formula & space group & theory & result & measured \\
\hline
cubic GaCuSc$_2$ & Fm-3m & r2SCAN & volumetric mass density 5.18 g/cm³; energy above the convex hull of competing phases -2 meV/atom; cohesive energy E$_c$ 4.19 eV/atom; D(E$_F$) 0.53 per eV per atom & - \\
Cs3GeI3Br2 & Cmcm & r2SCAN+rVV10 & volumetric mass density 4.09 g/cm³; energy above the convex hull of competing phases 16 meV/atom; cohesive energy E$_c$ 2.95 eV/atom & - \\
cubic Pd$_4$LaNa & F-43m & r2SCAN & volumetric mass density 8.62 g/cm³; energy above the convex hull of competing phases -23 meV/atom; cohesive energy E$_c$ 4.20 eV/atom; D(E$_F$) 0.51 per eV per atom & - \\
tetragonal ThC$_2$ & P4$_2$/mmc & r2SCAN & volumetric mass density 8.82 g/cm³; energy above the convex hull of competing phases 364 meV/atom; cohesive energy E$_c$ 7.09 eV/atom; D(E$_F$) 0.56 per eV per atom & ThC2 (monoclinic, C2/c): density 9 g/cm³ (298 K), cohesive energy 7.35 eV per atom (atomization energy from thermochemical data at 298 K) \\
monoclinic GaRb$_2$Cl$_7$ & P2$_1$/m & r2SCAN & volumetric mass density 2.58 g/cm³; energy above the convex hull of competing phases 18 meV/atom; cohesive energy E$_c$ 2.86 eV/atom & - \\
AlSnF5 & P4 & r2SCAN & volumetric mass density 4.06 g/cm³; energy above the convex hull of competing phases 39 meV/atom; cohesive energy E$_c$ 4.81 eV/atom & - \\
tetragonal SnBaNa$_2$S$_4$ & I-42m & r2SCAN & volumetric mass density 3.35 g/cm³; cohesive energy E$_c$ 3.81 eV/atom & SnBaNa2S4 (tetragonal, I-42d): density 3.498 g/cm³ (single crystal, calculated from X-ray cell) \\
tetragonal AlPtSr & P4/nmm & r2SCAN & volumetric mass density 7.30 g/cm³; energy above the convex hull of competing phases -11 meV/atom; cohesive energy E$_c$ 4.64 eV/atom; D(E$_F$) 0.59 per eV per atom & - \\
orthorhombic AlNaCs$_2$As$_2$ & Ibam & r2SCAN+rVV10 & volumetric mass density 4.23 g/cm³; energy above the convex hull of competing phases -66 meV/atom; cohesive energy E$_c$ 2.84 eV/atom & - \\
orthorhombic RbOCN & Cmc2$_1$ & r2SCAN & volumetric mass density 2.78 g/cm³; cohesive energy E$_c$ 5.06 eV/atom & - \\
tetragonal Pt$_3$CaAs & I4mm & r2SCAN & volumetric mass density 12.64 g/cm³; energy above the convex hull of competing phases 37 meV/atom; cohesive energy E$_c$ 5.18 eV/atom; D(E$_F$) 0.56 per eV per atom & - \\
YBeAl3 & I4mm & r2SCAN & volumetric mass density 3.41 g/cm³; energy above the convex hull of competing phases 44 meV/atom; cohesive energy E$_c$ 4.08 eV/atom; D(E$_F$) 0.25 per eV per atom & - \\